[G0W0@r2SCAN] Pt₅Si₃ (Pbam), start: r²SCAN: G0W0 electron lifetime at 2 eV = 12.4 fs, G0W0 electron inelastic mean free path at 2 eV = 7.0 nm, G0W0 hole lifetime at 2 eV = 11.2 fs, inelastic mean free path (IMFP) of 2 eV holes from G₀W₀ = 2.1 nm, G0W0 electron inelastic mean free path at 5 eV = 2.1 nm
[DD-r2SCANH] AlBP₂ (I-42d): calculated bandgap energy = 1.66 eV
[r2SCAN+U] Na₁₄Cu₇Ti₅Sn₂O₂₈ (C2/m): density = 4.63 g/cm³, E_hull (compound itself excluded from the hull) = 37 meV per atom
[DFT-r2SCAN] GaAlO3 (Pnma): r2SCAN electronic dielectric constant = 3.35